DFT results

Ac2PaN4 [Pbam] / DFT-r2SCAN / formation energy from the elements: -1.5 eV per atom
gamma-pearl ash / DFT-HSE06 / theoretical VBM–CBM gap: 5.8 eV
Ba2CoTaO6 [Immm] / r2SCAN+U / V/N: 13 Å³/atom
Ni7As2Te [I4/mmm] / DFT-r2SCAN / 5s-projected electron count per Te site in the occupied bands: 1.7 / occupied Te 5s band centre relative to E_F: -13.71 eV / 5p-projected electron count per Te site in the occupied bands: 4.2 / occupied Te 5p band centre relative to E_F: -6.21 eV
BH3Se [Pmc21, No. 26] / r2SCAN+rVV10 shifted to the HSE06 gap / RI at 589 nm (along a): 2.11 / real part of the refractive index for E ∥ b at 589 nm: 1.79 / c-axis refractive index at 589 nm: 1.87
Cs2VIBr5 [I4mm, No. 107] / r2SCAN+U+rVV10 / theoretical direct band gap: 0.52 eV / theoretical E_gap with SO coupling: 0.13 eV
U3Np2P2 [C2/m, No. 12] / DFT-r2SCAN / mean Bader atomic volume of uranium: 20.5 Å3 / mean Bader atomic volume of neptunium: 19.0 Å3 / mean Bader atomic volume of phosphorus: 19.3 Å3
C14H18Cl4MoN2 [C2/m, No. 12] / r2SCAN+rVV10 / 2p-projected electron count per C site in the occupied bands: 2.9 / carbon 2p band centre (filled states only, valence band top at zero): -5.11 eV / 3p-projected electron count per Cl site in the occupied bands: 5.4 / chlorine 3p band centre (filled states only, valence band top at zero): -2.66 eV
CsK2Pt3P2 [R-3m, No. 166] / r2SCAN+rVV10 / platinum 5d density of states at the Fermi energy per eV per platinum atom: 0.67 / phosphorus 3p density of states at the Fermi energy per eV per phosphorus atom: 1.09
La3IrPd2 [Cmmm, No. 65] / DFT-r2SCAN / lanthanum 5d density of states at the Fermi energy per eV per lanthanum atom: 0.60 / lanthanum 4f density of states at the Fermi energy per eV per lanthanum atom: 0.069 / iridium 5d density of states at the Fermi energy per eV per iridium atom: 0.24 / palladium 4d density of states at the Fermi energy per eV per palladium atom: 0.14
Pt7InSi2 [I4/mmm, No. 139] / DFT-r2SCAN / 3p-projected electron count per Si site in the occupied bands: 2.8 / occupied Si 3p band centre relative to E_F: -5.47 eV
Mo3S4 [P-1] / DFT-r2SCAN / compression modulus: 126 GPa